Simulation summary

compound & space group & functional & result \\
\hline
RbCeHgO$_{3}$ & P-1, No. 2 & DFT-r2SCAN & formation energy -2.27 eV per atom \\
alpha-niobium dioxide & - & G₀W₀@r²SCAN & theoretical excess of the least direct gap over the band gap by G0W0, before the exciton 0.14 eV \\
Cu$_{3}$VO$_{5}$ & P2$_{1}$/m, No. 11 & r²SCAN+U & formation energy -1.32 eV per atom \\
CrGaGe & P4/nmm, No. 129 & DFT-r2SCAN & largest atomic moment 2.62 μB; magnetisation 0.64 T; size of the spin polarisation at Fermi level 22 %; lead of parallel spins over the best other order 13 meV per magnetic atom \\